Compound & Space group & Functional & Bandgap calculated with spin–orbit coupling (SOC) [eV] & Density [g/cm³] & E$_{compound}$ − E$_{competing}$ phases [meV/atom] \\
\hline
monoclinic Mg$_{16}$TiGe$_7$Si$_8$N$_{32}$ & Cm & r2SCANh & 3.99 & 3.79 & 62 \\